{"formula": "La2ZnAl", "sg": "P4/mmm", "xc": "DFT (r2SCAN)", "spectral position of the reflectivity minimum [nm]": 610, "dip reflectivity R_dip [%]": 57}
{"formula": "TiFeRhGe", "sg": "F-43m", "xc": "DFT (r2SCAN)", "spectral position of the reflectivity minimum [nm]": 560, "dip reflectivity R_dip [%]": 45}
{"formula": "LaCr3Ti4O12", "sg": "No. 204", "xc": "r2SCAN+U", "spectral position of the reflectivity minimum [nm]": 470, "dip reflectivity R_dip [%]": 14}
{"formula": "AuGe2Te2", "sg": "No. 15", "xc": "r2SCAN+rVV10", "spectral position of the reflectivity minimum [nm]": 720, "dip reflectivity R_dip [%]": 47}
{"formula": "ThRh2Ga", "sg": "No. 194", "xc": "DFT (r2SCAN)", "spectral position of the reflectivity minimum [nm]": 650, "dip reflectivity R_dip [%]": 51}
{"formula": "Sr2Pt4ZnSb3", "sg": "No. 115", "xc": "DFT (r2SCAN)", "spectral position of the reflectivity minimum [nm]": 410, "dip reflectivity R_dip [%]": 34}
{"formula": "Sr2ZnFeO6", "sg": "Fm-3m", "xc": "r2SCAN+U", "spectral position of the reflectivity minimum [nm]": 420, "dip reflectivity R_dip [%]": 21}
{"formula": "BaSrPd2", "sg": "No. 26", "xc": "DFT (r2SCAN)", "spectral position of the reflectivity minimum [nm]": 540, "dip reflectivity R_dip [%]": 40}
{"formula": "CaMgZn4", "sg": "F-43m", "xc": "DFT (r2SCAN)", "spectral position of the reflectivity minimum [nm]": 620, "dip reflectivity R_dip [%]": 67}
{"formula": "Y3Ni2Sn4", "sg": "No. 12", "xc": "DFT (r2SCAN)", "spectral position of the reflectivity minimum [nm]": 630, "dip reflectivity R_dip [%]": 44}
{"formula": "Ca2PdH6", "sg": "No. 139", "xc": "DFT (r2SCAN)", "spectral position of the reflectivity minimum [nm]": 410, "dip reflectivity R_dip [%]": 11}
{"formula": "SrAg2Zn4", "sg": "I4/mmm", "xc": "DFT (r2SCAN)", "spectral position of the reflectivity minimum [nm]": 580, "dip reflectivity R_dip [%]": 50}
{"formula": "MgRu2Sn", "sg": "Fm-3m", "xc": "DFT (r2SCAN)", "spectral position of the reflectivity minimum [nm]": 680, "dip reflectivity R_dip [%]": 28}
{"formula": "NbAgZn2", "sg": "No. 123", "xc": "DFT (r2SCAN)", "spectral position of the reflectivity minimum [nm]": 440, "dip reflectivity R_dip [%]": 45}
{"formula": "Ba2Ga4AlGe3", "sg": "No. 115", "xc": "DFT (r2SCAN)", "spectral position of the reflectivity minimum [nm]": 630, "dip reflectivity R_dip [%]": 56}
{"formula": "SrAgSn2", "sg": "Cmcm", "xc": "DFT (r2SCAN)", "spectral position of the reflectivity minimum [nm]": 550, "dip reflectivity R_dip [%]": 45}
{"formula": "Rh5Cu5B2", "sg": "No. 216", "xc": "DFT (r2SCAN)", "spectral position of the reflectivity minimum [nm]": 470, "dip reflectivity R_dip [%]": 56}
{"formula": "La4Ag", "sg": "No. 139", "xc": "DFT (r2SCAN)", "spectral position of the reflectivity minimum [nm]": 630, "dip reflectivity R_dip [%]": 60}
{"formula": "Sc5Ru4Sn", "sg": "No. 123", "xc": "DFT (r2SCAN)", "spectral position of the reflectivity minimum [nm]": 470, "dip reflectivity R_dip [%]": 42}
{"formula": "HfCoB4", "sg": "Pbam", "xc": "DFT (r2SCAN)", "spectral position of the reflectivity minimum [nm]": 470, "dip reflectivity R_dip [%]": 38}
{"formula": "Sc6In2BO", "sg": "No. 225", "xc": "DFT (r2SCAN)", "spectral position of the reflectivity minimum [nm]": 650, "dip reflectivity R_dip [%]": 45}
{"formula": "SrNiIrAs2", "sg": "No. 119", "xc": "DFT (r2SCAN)", "spectral position of the reflectivity minimum [nm]": 400, "dip reflectivity R_dip [%]": 33}
{"formula": "Hf4PtAg", "sg": "No. 123", "xc": "DFT (r2SCAN)", "spectral position of the reflectivity minimum [nm]": 460, "dip reflectivity R_dip [%]": 48}
{"formula": "ScHf2Rh5", "sg": "No. 55", "xc": "DFT (r2SCAN)", "spectral position of the reflectivity minimum [nm]": 440, "dip reflectivity R_dip [%]": 47}